Calculated properties

PET-OMat-S+D3(BJ) (machine-learned potential) gives Cl6Cu3Li2Na (P31m, #157) a B0 of 39 GPa.
GGA-PBEsol gives a neutral Al vacancy (site 3 of 3) in GaAlAs2 (P3m1) (36-atom cell) an average outward displacement of the defect's nearest neighbors of -0.282 angstrom and a largest atomic shift in the host crystal of 0.330 angstrom.